Calculated properties

Calculations on wurtzite-type Al₀.₆₇Sc₀.₃₃N with lanthanum substituted on 16.7% of the cation sites ((0001) film, 0% biaxial strain, Al₂₄Sc₁₆La₈N₄₈ SQS cell, homogeneous polarization switching via the h-BN-like structure) with r2SCAN+rVV10 (remark: not checked against measurements) yield a ferroelectric switching energy barrier of 254.2 meV per formula unit, a total energy change on polarization reversal with the dopant configuration frozen of 3.1 meV per formula unit and a ½ΔP on switching, c-axis component of 95.4 μC cm⁻².

With HSE06 on r2SCAN+rVV10 geometries, we obtain for polar orthorhombic (Pca21) HfO2 with In on 6.25% of the cation sites and Nb on 6.25% of the cation sites (stress-free, one quasi-random Hf28In2Nb2O64 cell, uniform polarization reversal with the polar and spacer layers swapping roles) (remark: not checked against measurements; may be too low, as this method's own top may lie elsewhere) a ferroelectric switching energy barrier of 34.8 meV per formula unit.

Calculations on polar orthorhombic (Pca21) Hf0.5Zr0.5O2 with Ge on 6.25% of the cation sites ((111) film at +2% biaxial strain, one quasi-random Hf15Zr15Ge2O64 cell, uniform polarization reversal with the polar and spacer layers swapping roles) with DFT-r2SCAN (remark: not checked against measurements; another path to the same state is lower) yield a ferroelectric switching energy barrier of 14.8 meV per formula unit.

Calculations on wurtzite ZnO with Be on 50% of the cation sites (stress-free, one quasi-random Zn24Be24O48 cell, lowest unconstrained path found for polarization reversal in 48 formula units) with DFT-PBEsol (remark: not checked against measurements) yield a ferroelectric switching energy barrier of 37.4 meV per formula unit.

With DFT-PBEsol, we obtain for wurtzite-type ZnO with beryllium substituted on 4.17% of the cation sites (fully relaxed, one Zn₄₆Be₂O₄₈ SQS, lowest unconstrained polarization switching pathway found for 48 f.u.) (remark: not checked against measurements) a ferroelectric switching energy barrier of 54.9 meV per formula unit.

With r2SCAN+rVV10, we obtain for the polar Pca2₁ phase of HfO₂ with 12.5 cat.% Y and 12.5 cat.% Ta (unstressed, one Hf₂₄Y₄Ta₄O₆₄ SQS, uniform polarization inversion, polar → tetragonal → reversed polar) (remark: not checked against measurements) a ferroelectric switching energy barrier of 58.3 meV per formula unit, a total energy change on polarization reversal with the dopant configuration frozen of -2.4 meV per formula unit and a ½ΔP on switching, c-axis component of 53.2 μC cm⁻².

With HSE06 on r2SCAN+rVV10 geometries, we obtain for Pca2₁ ZrO₂ ((001)-oriented film under -3% epitaxial (biaxial) strain, coherent switching by the shift-across (SA) path through Pbcm) (remark: not checked against measurements) a ferroelectric switching energy barrier of 139.8 meV per formula unit.

Calculations on polar orthorhombic (Pca21) HfO2 with Mn on 3.12% of the cation sites and compensating vacancies on 1.56% of the O sites (stress-free, one quasi-random Hf31MnO63 cell, uniform polarization reversal through the tetragonal structure) with DFT (LDA) (remark: not checked against measurements) yield a ferroelectric switching energy barrier of 62.7 meV per formula unit, a total energy change on polarization reversal with the dopant configuration frozen of 10.5 meV per formula unit and a ½ΔP on switching, c-axis component of 52.9 μC cm⁻².

Calculations on wurtzite-type GaN with gadolinium substituted on 8.33% of the cation sites ((0001) film, +2% biaxial strain, Ga₄₄Gd₄N₄₈ SQS cell, homogeneous polarization switching via the h-BN-like structure) with DFT-r2SCAN (remark: not checked against measurements) yield a ferroelectric switching energy barrier of 423.2 meV per formula unit and a total energy change on polarization reversal with the dopant configuration frozen of 0.5 meV per formula unit.

Calculations on wurtzite-type AlN with lutetium substituted on 25% of the cation sites (fully relaxed, one Al₃₆Lu₁₂N₄₈ SQS, lowest unconstrained polarization switching pathway found for 48 f.u.) with DFT-r2SCAN (remark: not checked against measurements) yield a ferroelectric switching energy barrier of 68.0 meV per formula unit.

Calculations on orthorhombic Pca2_1 HfO₂ doped with Sn on 3.12% of the cation sites, with uncompensated vacancies on 1.56% of the O sites (stress-free, single Hf₃₁SnO₆₃ special quasirandom structure, collective polarization reversal through the Pbcm intermediate with oxygen crossing the cation planes) with HSE06 on r2SCAN+rVV10 geometries (remark: not checked against measurements) yield a ferroelectric switching energy barrier of 187.3 meV per formula unit.

With DFT-r2SCAN, we obtain for Zn-Ta co-doped wurtzite AlN with 25% Zn and 12.5% Ta on the cation sites (fully relaxed, one Al₃₀Zn₁₂Ta₆N₄₈ SQS, lowest unconstrained polarization switching pathway found for 48 f.u.) (remark: not checked against measurements) a ferroelectric switching energy barrier of 67.5 meV per formula unit.